First-principles data

Formula, Symmetry, Functional, Volumetric mass density [g cm⁻³], Decomposition energy (negative if stable) [meV/atom], Cohesive energy [eV/atom], expt.
kesterite Cu2ZnSnSe4, I-4, r2SCAN+rVV10, 5.71, 8, 3.47, density = 5.643 g/cm³ (calculated from measured lattice parameters)